Calculated properties

| Compound | Symmetry | Functional | Mean distance from the Cl site to its 6 nearest neighbours [Å] |
|---|---|---|---|
| LiAg₃Cl₄ | C2/m | GGA-PBE | 2.761 |